DFT results

Compound & Symmetry & Case & Functional & Remark & Result \\
\hline
orthorhombic MnMoO$_4$ & Cmmm & -0.5% biaxial strain parallel to (010) & DFT (LDA) & - & net spin moment 0.37 μB per atom \\
monoclinic Al$_8$BaZr & C2/m & - & DFT-PBEsol & - & calculated band gap 0.00 eV \\
rhombohedral Al$_2$InO$_6$Sc & R3 & -2% biaxial strain parallel to (11-20) & DFT-PBEsol & - & average volume per atom 9.7 A^3/atom \\
NaCu2Br3 & Cmcm & - & AM05 & - & calculated band gap 1.86 eV \\
trigonal MoTaV & P3m1 & - & r2SCAN+rVV10 & - & average volume per atom 15.6 A^3/atom \\
monoclinic ordered Ta$_{1.5}$Nb$_{0.5}$O$_5$ & Pm & - & DFT (LDA) & - & formation energy from the elements -3.09 eV per atom \\
InGa2P3 & C222 & - & DFT (r2SCAN) & - & calculated min. direct gap 1.584 eV \\
orthorhombic AlAs$_2$In$_2$P & Imm2 & strained +3% in shear between [010] and [001] & DFT (r2SCAN) & - & mean NN distance 2.480 angstrom; shortest bond length from As to its first coordination sphere 2.436 angstrom; d$_{max}$ from As to its first coordination shell 2.651 angstrom \\
Zn2SeTe & P3m1 & +1% uniaxial strain along [0001] & DFT-PBE & - & average volume per atom 26.7 A^3/atom \\
cubic ordered Sn$_{0.25}$Si$_{0.75}$C & P-43m & -1.6% axial strain in the [111] direction & GW (G₀W₀@PBE) & - & calculated band gap 2.36 eV \\
orthorhombic ordered Sn$_{0.25}$Si$_{0.25}$Ge$_{0.5}$ & Pmm2 & - & GFN1-xTB (tight binding) & - & wavenumber of the lowest-lying optical phonon at the Brillouin zone centre (negative if imaginary) 43.84 1/cm \\
InSbSeTe$_2$ & - & two-dimensional (2D) nanosheet, using the BiSbSeTe$_2$ cell parameters & DFT (r2SCAN) & doubtful & electron affinity (EA) 4.91 eV \\